{"compound": "zinc-blende InP", "space_group": "F-43m", "system": "interstitial Ni, charge +1, 1 unpaired electron, no free-carrier scattering, 1e20 defects/cm³", "method": "r2SCAN + T-matrix and Boltzmann transport", "remark": "this method missed its lab check on dopants that give free carriers; the defect's scattering is probably a little low; leaves out scattering by the defect's spin or reorientation", "κL (300 K, boundary MFP 20 nm) [W m-1 K-1]": 3.70, "κL (300 K, boundary MFP 100 nm) [W m-1 K-1]": 7.80, "κL (300 K, boundary MFP 1000 nm) [W m-1 K-1]": 15.0}
{"compound": "interstitial O in amorphous In-Zn oxide (In:Zn = 1:5)", "system": "mean over sites", "method": "HSE06 hybrid DFT", "remark": "a learned potential made the glass; not checked against measurements; it may sooner change its charge at most sites; a lower hop is often missed", "lowest single-hop barrier (charge -2, the spare oxide ion moves on) [eV]": 1.14, "lowest single-hop barrier (charge 0, the O-O bond passes to another pair of O) [eV]": 1.39}
{"compound": "wurtzite AlN", "space_group": "P63mc", "system": "Au on Al's site, charge +2, spin 1, about C3v symmetry, nucleus: N with 3 Al at 1.89 to 1.92 Å and 1 Au at 2.09 Å, with the most spin, mean of 3 alike", "method": "HSE06 hybrid DFT", "site-projected net spin of p character (PAW sphere) [electrons]": 0.289}
{"compound": "ZnO", "system": "nearest-neighbor Li(Zn)–Ag(Zn) pair, charge -1, spin 1/2, about Cs symmetry, nucleus: O with 3 Zn at 1.93 to 1.97 Å and 1 Ag at 2.09 Å, 2.09 Å from the atom with the most spin", "method": "HSE06 hybrid DFT", "principal component of A(¹⁷O) with the smallest absolute value [MHz]": 1.87, "¹⁷O A-tensor eigenvalue of intermediate magnitude [MHz]": 2.37, "largest-magnitude principal value of the ¹⁷O hyperfine tensor [MHz]": -48.5, "core-polarization contribution to the ¹⁷O isotropic hyperfine coupling constant [MHz]": 13.9}
{"compound": "SiO2", "space_group": "#136", "system": "rutile-type structure, in tension along [100], other stresses relaxed", "method": "DFT (PBEsol)", "true stress at 1% elongation [GPa]": 3.05, "true stress at 2.5% elongation [GPa]": 7.57, "true stress at 5% elongation [GPa]": 14.7, "true stress at 7.5% elongation [GPa]": 21.0, "true stress at 10% elongation [GPa]": 26.4}
{"compound": "reaction CuCl* + Al* → AlCl* + Cu* on Al/Cu-terminated θ-CuAl2(101)", "method": "harmonic transition-state theory on rev-vdW-DF2", "remark": "this method missed its lab check on barriers", "base-10 logarithm of the per-site forward rate constant in s⁻¹ at 200 °C and unit coverages": 8.3, "base-10 logarithm of the per-site forward rate constant in s⁻¹ at 300 °C and unit coverages": 9.0, "base-10 logarithm of the per-site forward rate constant in s⁻¹ at 400 °C and unit coverages": 9.6, "log10 of the reverse rate constant in s⁻¹ at 300 °C, per site at unit coverages": 7.4}
{"compound": "the third transition state in the aqueous cleavage of the Si-N bond of Si(NH2)2F-NHSiH3 (a cluster model of silicon nitride) by HF2⁻ with NH4⁺", "system": "3 further explicit waters, etchant at 1 mol/L, its parts already together, associative path; at this point: Si-O forms", "method": "ωB97M-V/SMD//B3LYP-D4", "Si-N WBO (bond to leaving group)": 0.77, "net atomic charge of the silicon centre from intrinsic atomic orbitals [e]": 1.89, "leaving N atom charge (IAO) [e]": -1.20, "Wiberg bond order of the Si–O bond being formed": 0.09}
{"compound": "gaseous IrI(CO)", "system": "name: carbonyliodoiridium", "method": "G0W0@ωB97X-D3(BJ)//ωB97X-D3(BJ)", "remark": "not checked against measurements; a ground state's spin is unsure", "BE of occupied level 1 (levels counted from the highest, degeneracies grouped) [eV]": 8.9, "BE of occupied level 2 (levels counted from the highest, degeneracies grouped) [eV]": 9.1, "BE of occupied level 3 (levels counted from the highest, degeneracies grouped) [eV]": 9.9, "BE of occupied level 4 (levels counted from the highest, degeneracies grouped) [eV]": 10.5, "BE of occupied level 5 (levels counted from the highest, degeneracies grouped) [eV]": 11.0, "BE of occupied level 6 (levels counted from the highest, degeneracies grouped) [eV]": 11.0}